DFT results

Hg5Te4S (space group R3m)
functional: r2SCAN+SOC
remark: The undoped crystal's own electrons and holes change the coefficient by 10 μV/K or more up to 10¹⁹ per cm³ at 300 K, up to 10²⁰ at 600 K and up to 10²⁰ at 900 K, and the second set's often at heavier doping and lower temperature too. Those values, of which some even have their sign reversed, hang on the gap, and on giving electrons and holes the same relaxation time. r2SCAN usually makes a gap too narrow
σc/τ (undoped, 300 K): 0.31 ×10¹⁸ per Ω m s
σc/τ (undoped, 600 K): 0.82 ×10¹⁸ per Ω m s
σc/τ (undoped, 900 K): 1.4 ×10¹⁸ per Ω m s